Calculated properties

Within optB86b-vdW, Pt2Bi3Sb [P2_1] is found to have a formation energy from the elements of -0.27 eV/atom.

Within r2SCAN, MnCo5Ga4 [R-3m] is found to have a formation energy from the elements of -0.21 eV/atom.

AlTi2O5 [Cmcm] was studied in r2SCAN+U, where its formation energy from the elements equals -3.25 eV/atom.

Within r2SCAN, Fe3Pt4Ag [P4/mmm] is found to have a formation energy from the elements of -0.27 eV/atom.

Within r2SCAN, ScMn6Sn6 [P6/mmm] is found to have a formation energy from the elements of -0.15 eV/atom.

Mg3VO6 [R-3] was studied in r2SCAN, where its formation energy from the elements equals -2.52 eV/atom.

Within r2SCAN, Li2Mg3Si2 [R3m] is found to have a formation energy from the elements of -0.24 eV/atom.

LiZrVO4 [Imma] was studied in r2SCAN+U+rVV10, where its formation energy from the elements equals -2.95 eV/atom.

Within r2SCAN, Fe4Pt [I4/mmm] is found to have a formation energy from the elements of -0.14 eV/atom.

Co3Ga [P6_3/mmc] was studied in r2SCAN, where its formation energy from the elements equals -0.01 eV/atom.

Y2MnRu3 [P6_3/mmc] was studied in r2SCAN, where its formation energy from the elements equals -0.31 eV/atom.

Within r2SCAN+rVV10, Mg2Sn2AsP3 [C2] is found to have a formation energy from the elements of -0.40 eV/atom.

SrCaSn [Pnma] was studied in r2SCAN+rVV10, where its formation energy from the elements equals -0.82 eV/atom.

Within r2SCAN, Cu4MnSe4 [C2/m] is found to have a formation energy from the elements of -0.25 eV/atom.

Within r2SCAN+rVV10, Ca5Al2Bi6 [Pbam] is found to have a formation energy from the elements of -0.76 eV/atom.

Within r2SCANh, Ca4Sn3O10 [Cmce] is found to have a formation energy from the elements of -2.36 eV/atom.

Sm2FeGe4 [Amm2] was studied in PBEsol, where its formation energy from the elements equals -0.66 eV/atom.

Within rev-vdW-DF2, orthorhombic silicon(IV) sulfide is found to have a formation energy from the elements of -0.66 eV/atom. Measurements on it find a formation enthalpy of -250.6 kJ/mol (298 K).

Within r2SCAN, GaAl2(PO4)3 [C2] is found to have a formation energy from the elements of -2.68 eV/atom.

Ba3P2O6 [P-1] was studied in r2SCAN, where its formation energy from the elements equals -2.76 eV/atom.

Ba3AlO [Pm-3m] was studied in r2SCAN, where its formation energy from the elements equals -1.20 eV/atom.

Within r2SCAN, MnAl3 [P-1] is found to have a formation energy from the elements of -0.13 eV/atom. Experiment gives MnAl3 (phase not stated) a formation enthalpy of -15.3 kcal/mol, or -0.166 eV/atom (298 K).

Within r2SCAN, Ag2BeSnSe4 [I-4] is found to have a formation energy from the elements of -0.45 eV/atom.

HgBeTe2 [I-42d] was studied in r2SCAN, where its formation energy from the elements equals -0.31 eV/atom.

Ga4SbAs3 [P-43m] was studied in r2SCAN+rVV10, where its formation energy from the elements equals -0.35 eV/atom.

Within r2SCAN+rVV10, Gd3NCl6 [P-1] is found to have a formation energy from the elements of -2.57 eV/atom.

Within r2SCAN+U, Sr2CeTaO6 [C2/m] is found to have a formation energy from the elements of -3.47 eV/atom.

NdRuCl [P-3m1] was studied in vdW-DF-cx, where its formation energy from the elements equals -1.12 eV/atom.

Within r2SCAN, SrCaS2 [P4/mmm] is found to have a formation energy from the elements of -2.43 eV/atom.

Mn2Co3Ga [Cmmm] was studied in r2SCAN, where its formation energy from the elements equals -0.17 eV/atom.

Tl4SeI2 [Pbam] was studied in r2SCAN+rVV10, where its formation energy from the elements equals -0.55 eV/atom.

Mn3Nb6O11 [P-3m1] was studied in r2SCAN, where its formation energy from the elements equals -2.37 eV/atom.